Computed values

transition-state theory on ωB97M-V//r2SCAN+rVV10 predicts that the reaction O-H* + Ru(EtCp)2 → O-Ru(EtCp)* + EtCpH (Ru(EtCp)2 = bis(ethylcyclopentadienyl)ruthenium) at a full inhibitor layer of dichlorodimethylsilane (bound by SiMe2Cl2 + H* → SiC2H6Cl* + HCl; 2.8 per nm²), less one molecule per cell, on amorphous SiO2 surface with an OH density of 4.1 nm⁻² (supercell area 1.45 nm², p_gas = 10 Pa) (remark: not checked against measurements; one patch of a glass that a learned potential made; the slab has a lower form; with estimated vibrations) has a log10 of the net rate per site in s⁻¹, ignoring competing reactions (150 °C) of -25.9, a log10 of the net rate per site in s⁻¹, ignoring competing reactions (250 °C) of -21.6 and a log10 of the net rate per site in s⁻¹, ignoring competing reactions (350 °C) of -18.6.